compound & symmetry & functional & remark & excess enthalpy over a mechanical mixture of Cm Sn$_{2}$Ge$_{3}$Si$_{7}$ and Cm Sn$_{2}$C$_{3}$Si$_{7}$ [meV/atom] \\
\hline
monoclinic Sn$_{2}$Ge$_{2}$CSi$_{7}$ & Cm & DFT (LDA) & doubtful: it includes the strain energy of another functional's geometry & 59.79 \\